Computed values

formula  system  theory  substitution energy [eV]
1T-platinum diselenide  Ir_{Pt}, 1 in 18  r²SCAN+rVV10  0.0